Simulation summary

| Formula | Symmetry | Theory | Remark | Result |
|---|---|---|---|---|
| Sc2CuGa3 | Pmm2, #25 | DFT (r2SCAN) | metallic, and in good metals electrons carry most of the heat | bulk modulus divided by modulus of rigidity 1.46; longitudinal wave velocity 5.57 km s⁻¹; S-wave velocity VS 3.33 km s⁻¹; vm 3.69 km s⁻¹; Debye temperature (ΘD) 427 K; minimum lattice thermal conductivity κ_min 1.0 W/m-K |
| Na5SiP3 | P21/c, #14 | DFT (r2SCAN) | - | electron effective mass along b 0.61 m_e; effective electron mass along c* 0.81 m_e; electron effective mass along [100] 2.1 m_e |
| Ba2InPbP | P21/m | r2SCAN+rVV10 | - | Vzz(P) 5.13 ×10²¹ V/m²; ηQ(P) 0.59 |
| Ti2Ta6W | P-3m1 | DFT (r2SCAN) | - | nearest-neighbour Ta–Ta distance 2.79 Å; dNN(Ta–W) 2.81 Å; dNN(Ti–Ta) 2.81 Å |
| VRhAl5 | P4/mmm, #123 | DFT (r2SCAN) | - | real permittivity ε′ at 633 nm 3.1; dielectric loss factor ε″ at 633 nm wavelength 18 |
| La2Ni2Ga | Cmmm | DFT (r2SCAN) | - | lanthanum 5d occupation number per atom 2.3; mean energy of the filled lanthanum 5d states measured from the Fermi level -2.21 eV; lanthanum 4f occupation number per atom 0.2; mean energy of the filled lanthanum 4f states measured from the Fermi level -1.47 eV; nickel 3d occupation number per atom 8.9; mean energy of the filled nickel 3d states measured from the Fermi level -1.82 eV |
| SrPdCuSi2 | I-4m2, #119 | DFT (r2SCAN) | - | L* (CIELAB colour) 75; CIE a* -1; b* value 19; C* value in CIELAB color space 19 |
| BaSnN2 | I-42d, #122 | r2SCAN shifted to the HSE06 gap | - | calculated blueshift of the absorption onset from the bandgap 0.04 eV; direct-transition absorption onset at α = 10 × 10⁴ cm⁻¹ 3.43 eV; direct optical absorption coefficient α at λ = 589 nm 0.00 per μm; theoretical maximum power conversion efficiency of a 0.5 μm thick solar cell from direct absorption 10.7 % |
| PrRu4B4 | I41/acd, #142 | DFT (r2SCAN) | - | ΔHf -0.47 eV/atom |
| Sr3Fe2GaO9 | P-3m1, #164 | hybrid DFT (HSE06) | - | calculated energy gap for one spin direction 2.36 eV |
| La6Sb4O12Te3 | Fd-3m | DFT (r2SCAN) | - | compression modulus 84 GPa |
| CaSc3Pd4 | P4/mmm, #123 | DFT (r2SCAN) | - | ΔHf -0.87 eV/atom |